LDA gives a neutral As(Al) center (site 2 of 5) in Al₅GaAs₂Sb₄ (C2, no. 5) (vs. pure elements, 36 atoms/cell) a ΔEf of 1.48 eV.

LDA gives a neutral Sᵢ center in GaS (R3̄m, no. 166) (sulfur-rich, 28 atoms/cell) (remark: doubtful: it includes the strain energy of another functional's geometry) a ΔEf of 1.46 eV.

PBEsol gives a neutral Pt vacancy in pyrite-type PtP2 (Pa-3) (24-atom cell, Pt-rich) a ΔEf of 6.25 eV.

PBE+D3(BJ) predicts that a neutral S(Se) center (site 4 of 5) in TiSn₂SSe₅ (P3m1, no. 156) (vs. pure elements, 36 atoms/cell) has a ΔEf of -0.36 eV.

PBEsol gives a neutral V(Se) center (site 1 of 3) in Zn₆S₂Se₃Te (P3m1, no. 156) (vs. pure elements, 36 atoms/cell) a ΔEf of 3.50 eV.

r2SCAN predicts that a neutral Alᵢ center in YGa₄AlN₆ (Cm, no. 8) (vs. pure elements, 36 atoms/cell) has a ΔEf of 6.91 eV.

AM05 predicts that a neutral K interstitial in K3BaSe2Cl (P4/mmm) (28-atom cell, from the pure elements) (remark: doubtful: it includes the strain energy of another functional's geometry) has a ΔEf of 1.23 eV.

r2SCAN predicts that a neutral V(Se) center (site 3 of 4) in ordered Hf₀.₇₅Ti₀.₂₅SSe (P3m1, no. 156) (vs. pure elements, 48 atoms/cell) (remark: doubtful: it includes the strain energy of another functional's geometry) has a ΔEf of 2.03 eV.